## Mg-terminated KMgF3(001) (cubic perovskite structure)/Pt(111) interface
r2SCAN+rVV10 results
equilibrium interfacial distance d_0: 2.77 Å

## Zn(0001) on TiC(110) (rock salt structure)
r2SCAN+rVV10 results
equilibrium interfacial distance d_0: 2.06 Å

## ThO2(111) (fluorite structure)/Ni(111) interface
r2SCAN+rVV10 results
equilibrium interfacial distance d_0: 2.07 Å

## NiAl(110) on Sr-ended SrHfO3(101) (orthorhombic perovskite structure)
r2SCAN+rVV10 results
equilibrium interfacial distance d_0: 2.40 Å

## Sn(100) on TaN(110) (rock salt structure)
r2SCAN+rVV10 results
equilibrium interfacial distance d_0: 2.12 Å

## LiYF4(101) (scheelite structure)/Pd(111) interface
r2SCAN+rVV10 results
equilibrium interfacial distance d_0: 2.18 Å

## LaAlO3(10−14) (rhombohedral perovskite structure)/Ni(111) interface
r2SCAN+rVV10 results
equilibrium interfacial distance d_0: 1.58 Å

## MgWO4(010) (wolframite structure)/Au(111) interface
r2SCAN+rVV10 results
equilibrium interfacial distance d_0: 2.72 Å

## Al-terminated LiAlO2(101) (γ-LiAlO2 structure)/Rh(111) interface
r2SCAN+rVV10 results
equilibrium interfacial distance d_0: 1.70 Å

## HfO2(−111) (baddeleyite structure)/Rh(001) interface
r2SCAN+rVV10 results
equilibrium interfacial distance d_0: 1.55 Å

## TiO2(001) (brookite structure)/Ta(110) interface
r2SCAN+rVV10 results
equilibrium interfacial distance d_0: 1.57 Å

## SnO2(101) (rutile structure)/Au(001) interface
r2SCAN+rVV10 results
equilibrium interfacial distance d_0: 1.94 Å

## SiO2(100) (rutile structure)/CuPd(110) interface
r2SCAN+rVV10 results
equilibrium interfacial distance d_0: 2.85 Å

## NaF(001) (rock salt structure)/Pt(001) interface
r2SCAN+rVV10 results
equilibrium interfacial distance d_0: 2.46 Å

## SiO2(110) (rutile structure)/In(101) interface
r2SCAN+rVV10 results
equilibrium interfacial distance d_0: 2.40 Å

## LaOCl(001) (matlockite structure)/Os(0001) interface
r2SCAN+rVV10 results
equilibrium interfacial distance d_0: 2.49 Å

## Sc(0001) on CaF2(111) (fluorite structure)
r2SCAN+rVV10 results
equilibrium interfacial distance d_0: 2.04 Å

## K-terminated KMgF3(001) (cubic perovskite structure)/Ir(111) interface
r2SCAN+rVV10 results
equilibrium interfacial distance d_0: 3.25 Å

## AlF3(11−20) (rhombohedral trifluoride structure)/Sb(0001) interface
r2SCAN+rVV10 results
equilibrium interfacial distance d_0: 2.19 Å

## SrHfO3(001) (orthorhombic perovskite structure)/Sn(100) interface
r2SCAN+rVV10 results
equilibrium interfacial distance d_0: 2.09 Å

## Nb2O5(110) (B-type pentoxide structure)/Ir(111) interface
r2SCAN+rVV10 results
equilibrium interfacial distance d_0: 2.12 Å

## Y2O3(110) (bixbyite structure)/TiN(001) interface
r2SCAN+rVV10 results
equilibrium interfacial distance d_0: 2.19 Å

## HfO2(−111) (baddeleyite structure)/Cu(111) interface
r2SCAN+rVV10 results
equilibrium interfacial distance d_0: 1.76 Å

## La2O3(0001) (A-type sesquioxide structure)/Ir(001) interface
r2SCAN+rVV10 results
equilibrium interfacial distance d_0: 1.95 Å

## CdF2(111) (fluorite structure)/Pt(111) interface
r2SCAN+rVV10 results
equilibrium interfacial distance d_0: 2.31 Å

## LiF(001) (rock salt structure)/Au(001) interface
r2SCAN+rVV10 results
equilibrium interfacial distance d_0: 2.93 Å

## Sr-terminated SrHfO3(010) (orthorhombic perovskite structure)/Mo(110) interface
r2SCAN+rVV10 results
equilibrium interfacial distance d_0: 2.41 Å

## Cd(0001) on NaTaO3(010) (orthorhombic perovskite structure)
r2SCAN+rVV10 results
equilibrium interfacial distance d_0: 2.45 Å

## Sb2O3(100) (valentinite structure)/CuAu(101) interface
r2SCAN+rVV10 results
equilibrium interfacial distance d_0: 2.30 Å

## Ca-terminated CaTiO3(010) (orthorhombic perovskite structure)/Cd(0001) interface
r2SCAN+rVV10 results
equilibrium interfacial distance d_0: 2.84 Å

## BeAl2O4(101) (olivine structure)/Ag(001) interface
r2SCAN+rVV10 results
equilibrium interfacial distance d_0: 1.52 Å

## Sr2TiO4(001) (K2NiF4 structure)/Na(110) interface
r2SCAN+rVV10 results
equilibrium interfacial distance d_0: 2.53 Å